{"compound": "O vacancy in the near-interface region of SiO2 on polar-face 4H-SiC", "system": "3.1 Å into a-SiO2 from interface 1 (a-SiO2 on Si-face (0001) 4H-SiC), 2 Si neighbors", "method": "HSE06", "remark": "one site in one model; this method missed its lab check", "effective correlation energy U (charge +1) [eV]": -1.05}
{"compound": "substitutional N on the O site in amorphous In-Ga-O (In:Ga = 1:2)", "system": "at an O site originally bonded to Ga at 1.79 Å, Ga at 1.83 Å", "method": "HSE06 (relaxed in HSE06)", "remark": "a learned potential made the glass; not checked against measurements, and a related check on crystals missed; one site in one model", "effective correlation energy U [eV]": -0.20}
{"compound": "O interstitial defect in a low-density amorphous InGaZnO4 network (5.24 g cm⁻³)", "system": "site forming a peroxide in charge state 0, one O bonded to two Ga (1.94 and 1.97 Å), the other to Zn (1.97 Å) and In (2.34 Å)", "method": "HSE06", "remark": "a learned potential made the glass; not checked against measurements, and a related check on crystals missed; a single hole may be bound too weakly; one site in one model; includes a lasting rearrangement of the glass", "effective correlation energy U [eV]": -0.25}
{"compound": "O vacancy in the vicinity of the a-InGaZn4O7/a-Al2O3 interface", "system": "0.7 Å from interface 1 in a-Al2O3, coordinated by 2 Al and 1 Zn", "method": "HSE06", "remark": "one site in one model; includes a wider rearrangement of the stack; not converged with the cell's size; a lower structure may be missing; this method missed its lab check", "effective correlation energy U (charge +1) [eV]": -1.46}